## 4H-SiC (P63mc)
SCAN results
remark: doubtful: it includes the strain energy of another functional's geometry
energy relative to the P3m1 phase: -0.24 meV/atom